DFT results

initially bare hexagonal La2O3(0001), after adsorbing 11.6 HF per nm², 1.20 nm² cell by r2SCAN+rVV10 (remark: a rebuilt layer, which a real surface needn't reach; from a provisional projection) => pre-modification ⟨ICOHP(La–O)⟩ over unbroken backbonds of outward-displaced surface La coordinated by 4 added F -3.69 eV, post-modification average ICOHP of the intact back-bonds to O from a raised surface La coordinated to 4 added F -2.56 eV
monoclinic hafnium oxide, Ta(Hf)–Lu(Hf), charge -1, spin 1/2, about C1 symmetry, nucleus: Ta with 7 O at 2.00 to 2.24 Å, part of the defect and with the most spin by DD-PBE0 on HSE06 geometries (remark: transition-metal guests' couplings missed their lab check; much of the isotropic part may be the PAW potential's error; the PAW potential made test molecules' isotropic parts too large; the orbital term is left out, and may be large; the isotropic part lacks core polarization) => ¹⁸¹Ta isotropic hyperfine constant a -538 MHz